Simulation summary

compound; space group; theory; quadrupole coupling size (Ba) [MHz]; highest NQR line (Ba) [MHz]; field gradient Vzz (Re) [×10²¹ V/m²]; field gradient's asymmetry (Re); quadrupole coupling size (Re) [MHz]; highest NQR line (Re) [MHz]
KBa2ReO6; P21/c; r2SCAN; 40.2; 20.1; -1.59; 0.80; 74.8; 20.4